Calculated properties

| Compound | System | Method | Remark | Result |
|---|---|---|---|---|
| initially bare Ir(100), after adsorbing 10.2 N per nm² | 1.18 nm² cell | r2SCAN+rVV10 | a rebuilt layer, which a real surface needn't reach | mean net atomic charge (Bader) of added N with 3 Ir neighbours -0.78 e; average N–Ir distance for added N with 3 bonded Ir neighbours 1.946 Å |
| Au(100) surface carrying 8.9 adsorbed chlorine atoms per nm², with no termination before adsorption | 1.34 nm² slab cell | r2SCAN+rVV10 | a rebuilt layer, which a real surface needn't reach | mean net atomic charge (Bader) of added Cl with 2 Au neighbours -0.35 e; average Cl–Au distance for added Cl with 2 bonded Au neighbours 2.454 Å |
| Ge(100)-(2×1):H (one H per dimer atom) with 12.5 O per nm² adsorbed | 1.28 nm² slab cell | r2SCAN+rVV10 | a rebuilt layer, which a real surface needn't reach | mean net Bader charge of added O with 1 Ge and 1 H neighbors -1.25 e; mean oxygen–germanium bond length for newly added oxygen bonded to 1 germanium and 1 hydrogen 1.767 Å; O–H bond length averaged over added O with 1 Ge and 1 H neighbours 0.981 Å |
| hexagonal La2O3(0001), originally bare, after O-to-F substitution of 0.8 O per nm² at 2 F per replaced O | 1.20 nm² slab cell | r2SCAN+rVV10 | - | mean net atomic charge (Bader) of added F with 3 La neighbours -0.83 e; average F–La distance for added F with 3 bonded La neighbours 2.540 Å |
| β-Si3N4(0001) terminated with 6.0 OH and 6.0 NH per nm², at an adsorbed HCl coverage of 2.7 per nm² | 1.50 nm² slab cell | r2SCAN+rVV10 | a rebuilt layer, which a real surface needn't reach; the starting surface has a lower form | mean net atomic charge (Bader) of added Cl with 1 Si neighbours -0.79 e; average Cl–Si distance for added Cl with 1 bonded Si neighbours 2.047 Å |